First-principles data

Task: estimate the r²SCAN result for a neutral O vacancy in iseite (Mn2Mo3O8).
Answer: change of the net moment by a vacancy 0.00 μB

Q: What does r²SCAN give for a neutral N vacancy in NaRu2GeN (space group Cmcm)?
A: The change of the net moment by a vacancy is 0.00 μB.

Task: estimate the r²SCAN result for a neutral Mg vacancy in Mg6Ge2Si (space group Immm).
Answer: change of the net moment by a vacancy 0.00 μB

Task: estimate the r²SCAN result for a neutral O vacancy in trigonal ZrSn2O6 (space group P-31m, trigonal).
Answer: change of the net moment by a vacancy 0.00 μB

Task: estimate the r²SCAN result for a neutral Ga vacancy in monoclinic ScGa7N8 (space group Cm, monoclinic).
Answer: change of the net moment by a vacancy 3 μB

Task: estimate the r²SCAN result for a neutral O vacancy in tetragonal SrTi2Nb2O6 (space group P4/mmm, tetragonal).
Answer: change of the net moment by a vacancy 1.01 μB

Q: What does r2SCAN+rVV10 give for a neutral Te vacancy in rhombohedral TlSbTe2 (space group R-3m, rhombohedral)?
A: The change of the net moment by a vacancy is 0.00 μB.

Q: What does r²SCAN give for a neutral Se vacancy in orthorhombic PtGeSe (space group Pca21, orthorhombic)?
A: The change of the net moment by a vacancy is 0.00 μB.

Q: What does r²SCAN give for a neutral O vacancy in rhombohedral Sc3GaO6 (space group R-3, rhombohedral)?
A: The change of the net moment by a vacancy is 0.00 μB.

Task: estimate the HSE result for a neutral O vacancy in rhombohedral KLaO2 (space group R-3m, rhombohedral).
Answer: change of the net moment by a vacancy 0.00 μB

Q: What does r2SCAN+rVV10 give for a neutral Te vacancy in monoclinic CuCdAlTe3 (space group Cm, monoclinic)?
A: The change of the net moment by a vacancy is 0.00 μB.

Q: What does r²SCAN give for a neutral N vacancy in orthorhombic Zn2VN3 (space group Cmc21, orthorhombic)?
A: The change of the net moment by a vacancy is 1 μB.